monoclinic In6P4SbAs in Cm / r²SCAN / formation energy -0.32 eV/atom
InGa3P3Sb in P3m1 / LDA / formation energy -0.22 eV/atom
CaTi2Au3 in P4/mmm / HSE06 (remark: doubtful) / formation energy -0.46 eV/atom
CaYIr2Rh2 in Imm2 / LDA (remark: doubtful: it includes the strain energy of another functional's geometry) / formation energy -0.62 eV/atom
AlB2 in P6/mmm / MS-PBEl / formation energy -0.05 eV/atom [experiment: formation enthalpy = -16 kcal/mol (298 K)]
CaRu2As2 in I4/mmm / RPA@r2SCAN / formation energy -0.64 eV/atom
rhombohedral La2PbSnO6 in R-3 / LDA / formation energy -2.67 eV/atom
tetragonal MoRh2Al in P4/mmm / r²SCAN / formation energy -0.65 eV/atom
rhombohedral ScSbNi2O6 in R3 / SCAN+rVV10 (remark: not the ground state; doubtful: it includes the strain energy of another functional's geometry) / formation energy -2.16 eV/atom
trigonal InAuNiSn in P3m1 / MACE-MPA-0 (machine-learned potential) / formation energy -0.21 eV/atom
rhombohedral ScGa2AlO6 in R-3 / MACE-MPA-0 (machine-learned potential) / formation energy -2.63 eV/atom
Zr2CrN in R-3m / LDA (remark: doubtful: it relaxed to a cell whose proportions differ from the given one's by over 8%) / formation energy -0.73 eV/atom
Al4BP5 in R3m / SevenNet-0 (machine-learned potential) / formation energy -0.45 eV/atom
CaPN in P21/m / r²SCAN / formation energy -1.01 eV/atom
Cd2SnGeN4 in I-4 / WC / formation energy 0.06 eV/atom
KSnF3 in P21/m / r2SCAN+D3(BJ) (remark: doubtful: it includes the strain energy of another functional's geometry) / formation energy -2.73 eV/atom
Cu2Sc2STe3 in C2 / MACE-MPA-0 (machine-learned potential) / formation energy -0.86 eV/atom
tetragonal Sc2AuAg3 in P4mm / HSE06 (remark: doubtful: it includes the strain energy of another functional's geometry) / formation energy -0.47 eV/atom
tetragonal LiNaGa2S4 in I-4 / HSE06 / formation energy -1.11 eV/atom
monoclinic Tl2HfBr2I4 in C2/m / LDA (remark: doubtful: it includes the strain energy of another functional's geometry) / formation energy -1.17 eV/atom
orthorhombic Sr2Bi2S7 in Imma / r²SCAN / formation energy -0.87 eV/atom
hexagonal Ti4CuGaN2 in P-6m2 / r2SCAN+D3(BJ)-ATM+SOC / formation energy -1.19 eV/atom
monoclinic Li4Sr3SnSiN6 in Cm / MS0 / formation energy -0.73 eV/atom
monoclinic Li3TaSe3S in Cm / PBEsol / formation energy -1.01 eV/atom
orthorhombic Pt2CdZn in Pmmm / LDA / formation energy -0.42 eV/atom
GaInS2 in R3m / PBEsol / formation energy -0.43 eV/atom
trigonal ScGa4AlSb6 in P3m1 / OFR2 / formation energy -0.23 eV/atom
rhombohedral ScCuOS in R-3m / optB88-vdW (remark: doubtful: it includes the strain energy of another functional's geometry) / formation energy -2.13 eV/atom
orthorhombic Ru3RhAl4 in Pmmm / HSE06 (remark: doubtful: it includes the strain energy of another functional's geometry) / formation energy -0.99 eV/atom
rhombohedral FrOsF6 in R-3m / HSE06 / formation energy -2.30 eV/atom
trigonal In2CF2 in P-3m1 / r²SCAN / formation energy -1.00 eV/atom
trigonal InGa3Sb3As in P3m1 / PBEsol / formation energy -0.10 eV/atom